Simulation summary

HSE06 on r2SCAN geometries gives an O atom (bonded to 2 In and 1 Ga; 2.76 Å from the defect) at an O vacancy (charge 0; the missing O was bonded to 1 In, 1 Ga and 1 Zn; nearest metals Zn at 1.7 Å, In at 1.7 Å, Ga at 2.8 Å, In at 3.1 Å and Ga at 3.3 Å) in amorphous InGaZnO4 with a low mass density of 5.24 g cm⁻³ (remark: such values missed their lab check; a learned potential made the glass) a ¹⁷O quadrupolar coupling constant C_Q of 4.89 MHz.